orthorhombic ordered In0.5GaAl0.5O3 [Pna21] by r2SCAN → atomic volume 10.7 Å3/atom
cubic Mn3Co20B6 [Fm-3m] by r2SCAN → atomic volume 9.8 Å3/atom